Simulation summary

compound	symmetry	system	functional	result
Y2ZrAg3	#164	fixed Y2ZrRh3 cell	DFT (r2SCAN)	average DOS within approximately ±0.2 eV of the Fermi level 0.957 states/eV per atom; direction-averaged ωp 4.473 eV; intraband plasma frequency ωp (E ∥ ab) 4.563 eV; intraband plasma frequency ωp (E ∥ c) 4.290 eV; mean ρ0 × λ over crystal directions 10.40 10⁻¹⁶ Ω m²; (ρλ)_ab 10.20 10⁻¹⁶ Ω m²
Ti3InB	#221	-	hybrid DFT (HSE06)	average DOS within approximately ±0.2 eV of the Fermi level 0.482 states/eV per atom; shear modulus (VRH average) 109.8 GPa; Young's modulus (Voigt–Reuss–Hill average) 261.5 GPa; c11 329.3 GPa; c12 46.90 GPa; c44 92.71 GPa
ordered Zr0.5Hf0.5N	#51	-	DFT (LDA)	average DOS within approximately ±0.2 eV of the Fermi level 0.272 states/eV per atom
In3SbTe2	#71	external pressure of 0.5 GPa	vdW-DF2	average DOS within approximately ±0.2 eV of the Fermi level 0.398 states/eV per atom
VMo3Ru4	#187	-	DFT (PBEsol)	average DOS within approximately ±0.2 eV of the Fermi level 1.107 states/eV per atom; electron spin polarization in an energy window around EF -2.42 %; largest local magnetic moment (spin contribution) 0.556 μ_B
ScNi4Cu	#216	external pressure of 6 GPa	mBEEF	average DOS within approximately ±0.2 eV of the Fermi level 0.908 states/eV per atom
SrFeCoSi2	#119	biaxial ε∥ = +2.25%, (001) plane	DFT (LDA)	average DOS within approximately ±0.2 eV of the Fermi level 0.576 states/eV per atom
ordered Ge0.75Sn0.25	#115	-	optB88-vdW	average DOS within approximately ±0.2 eV of the Fermi level 0.084 states/eV per atom
L12 Ni3Sn	-	ε_[001] = -0.8%, uniaxial	DFT (r2SCAN)	average DOS within approximately ±0.2 eV of the Fermi level 0.661 states/eV per atom; average vF 1.511 10⁵ m/s; energy relative to the unstrained structure 0.418 meV atom⁻¹; stress along the uniaxial loading direction (positive for tension) -1.376 GPa
MoRh	#10	-	optB88-vdW	average DOS within approximately ±0.2 eV of the Fermi level 0.754 states/eV per atom
Ba2Pd3	Immm	on the lattice of Sr2Pd3	HISS	average DOS within approximately ±0.2 eV of the Fermi level 0.158 states/eV per atom
TaMoN2	Pmm2	-	DFT (PBEsol)	average DOS within approximately ±0.2 eV of the Fermi level 0.376 states/eV per atom; average vF 4.578 10⁵ m/s; shear modulus (VRH average) 203.8 GPa; Young's modulus (Voigt–Reuss–Hill average) 515.7 GPa; direction-averaged ωp 4.796 eV; mean ρ0 × λ over crystal directions 11.13 10⁻¹⁶ Ω m²